Calculated properties

| Crystal | Theory | Remark | Result |
|---|---|---|---|
| CH3CH2CH* dissociation to CH3CH2C* + H* on the Al3Sc(111) surface exposing both Al and Sc | RPBE//rev-vdW-DF2 | - | forward barrier Ea,fwd, referenced to the adsorbed reactant 1.29 eV |
| CCHCHCCHCHCH2CO* + O* → CCHCHCCHCHCHCO* + OH* on Rh(211) | rev-vdW-DF2 | this method missed its lab check | activation energy Ea (reference: reactants adsorbed separately) 1.42 eV |